LDA predicts that PdCu4Mg3Zn (Fmm2, orthorhombic) has a near-Fermi-level density of states (DOS, window half-width ≈ 0.2 eV) of 0.306 states/eV per atom.
LDA predicts that Hf2CSe (P6_3/mmc, hexagonal) has a near-Fermi-level density of states (DOS, window half-width ≈ 0.2 eV) of 0.173 states/eV per atom.
WC predicts that Co2GaGe (Fm-3m, cubic) (+2.25% uniaxial deformation along [111]) has a near-Fermi-level density of states (DOS, window half-width ≈ 0.2 eV) of 0.399 states/eV per atom, an avg. Fermi velocity vF of 4.684 10⁵ m/s, a near-EF spin polarization of 31.74 %, a largest atomic spin magnetic moment of 0.608 Bohr magnetons, a magnetocrystalline anisotropy energy (positive for an easy axis) of -0.006 meV atom⁻¹ and a Ku of -0.080 MJ/m³.
PBEsol predicts that Ce2CuRuSi2 (P-4m2, tetragonal) (remark: doubtful) has a near-Fermi-level density of states (DOS, window half-width ≈ 0.2 eV) of 2.321 states/eV per atom.
MS0 predicts that LuAuSi (P-6m2) (+1.5% uniaxial strain along [0001]) has a near-Fermi-level density of states (DOS, window half-width ≈ 0.2 eV) of 0.219 states/eV per atom, an energy difference ΔE with respect to the unstrained lattice of 0.470 meV atom⁻¹ and a uniaxial tensile stress (negative in compression) of 0.937 GPa.
r2SCAN predicts that Y2CuZn4Ga3 (P-4m2, tetragonal) has a near-Fermi-level density of states (DOS, window half-width ≈ 0.2 eV) of 0.308 states/eV per atom.
rev-vdW-DF2 gives ordered TiCl1.5Br1.5 (Amm2, orthorhombic) (ε_biax = -1.5% in the (010) plane) a near-Fermi-level density of states (DOS, window half-width ≈ 0.2 eV) of 0.724 states/eV per atom, an energy difference ΔE with respect to the unstrained lattice of 2.811 meV atom⁻¹ and an average in-plane stress (σxx + σyy)/2 (tensile > 0) of -0.872 GPa.
HSE06 gives PbGe3 (P-4m2) a near-Fermi-level density of states (DOS, window half-width ≈ 0.2 eV) of 0.040 states/eV per atom.